First-principles data

We ran DFT (r2SCAN) on a Zn atom (bonded to 3 O; 3.68 Å from the defect) at interstitial H (charge +1; as a hydroxyl; nearest metals Zn at 2.5 Å, Ga at 2.6 Å, Zn at 2.6 Å, In at 2.6 Å and In at 2.8 Å) in low-density non-crystalline InGaZnO4 (mass density 4.75 g/cm³) (remark: not checked against measurements; a learned potential made the glass; without the cell's charged background, about 0.2 eV higher per unit of positive charge; with the core hole its sign may differ) and found that its Zn 1s XPS binding energy shift (initial-state approximation) referenced to the mean of all Zn sites in the defect-free film is 0.36 eV and its initial-state Zn 1s core-level shift (CLS) from the same atom's binding energy in the pristine structure is -0.17 eV.

We ran DFT (r2SCAN) on a Zn atom (bonded to 4 O; 3.13 Å from the defect) at an O vacancy holding one H (charge +1; as H on metal; the missing O was bonded to 4 Zn; nearest metals Zn at 1.9 Å, Zn at 2.0 Å, Zn at 2.0 Å, Zn at 2.8 Å and Zn at 3.1 Å) in amorphous indium-zinc oxide (1:5 In:Zn) (remark: not checked against measurements; a learned potential made the glass; without the cell's charged background, about 0.2 eV higher per unit of positive charge; with the core hole its sign may differ) and found that its Zn 1s XPS binding energy shift (initial-state approximation) referenced to the mean of all Zn sites in the defect-free film is -0.17 eV and its initial-state Zn 1s core-level shift (CLS) from the same atom's binding energy in the pristine structure is 0.02 eV.